First-principles data

| formula | system | theory | remark | combined formation (lowest) and long-range migration energy, E_f + Eb, in the +1 charge state [eV] |
|---|---|---|---|---|
| interstitial H in amorphous In-Ga-Zn oxide (In:Ga:Zn = 5:1:6) | 162-atom sample no. 6, Fermi level at the conduction band minimum, against ½H2 | DFT-r2SCAN | a learned potential made the glass; the activation energy is too high, to judge by measurements | -0.19 |